Simulation summary

orthorhombic CrTe₂ in Cmcm, no. 63 by PBEsol+DMFT → largest lasting moment of a d shell in the paramagnet 2.683 μB, largest instantaneous moment of a d shell 3.126 μB
tetragonal CaMn₂Si₂N in I4/mmm, no. 139 by PBEsol+DMFT (remark: not the ground state) → largest lasting moment of a d shell in the paramagnet 1.775 μB, largest instantaneous moment of a d shell 2.541 μB, mass enhancement of the quasiparticles 4.415
tetragonal La₂Rh₄CuNiB₂ in I4/mmm, no. 139 by PBEsol+DMFT → largest lasting moment of a d shell in the paramagnet 0.084 μB, largest instantaneous moment of a d shell 1.206 μB, mass enhancement of the quasiparticles 1.123
tetragonal TiNb₂Sb in P4₂/mmc, no. 131 by PBEsol+DMFT → largest lasting moment of a d shell in the paramagnet 0.274 μB, largest instantaneous moment of a d shell 1.745 μB, mass enhancement of the quasiparticles 1.174
tetragonal Y₂CoCuC in P4/mmm, no. 123, using the Y₂CoPdC cell parameters by PBEsol+DMFT → largest lasting moment of a d shell in the paramagnet 0.136 μB, largest instantaneous moment of a d shell 1.474 μB, mass enhancement of the quasiparticles 1.156
tetragonal Hg₄RhNi in I4/mmm, no. 139 by PBEsol+DMFT → largest lasting moment of a d shell in the paramagnet 0.109 μB, largest instantaneous moment of a d shell 1.047 μB, mass enhancement of the quasiparticles 1.267
orthorhombic CaCoOS in Cmc2₁, no. 36, +3% [010]/[100] shear strain by PBEsol+DMFT → largest lasting moment of a d shell in the paramagnet 2.781 μB, largest instantaneous moment of a d shell 2.825 μB
cubic V₆WGe in Pm-3, no. 200 by PBEsol+DMFT → largest lasting moment of a d shell in the paramagnet 0.186 μB, largest instantaneous moment of a d shell 1.871 μB, mass enhancement of the quasiparticles 1.233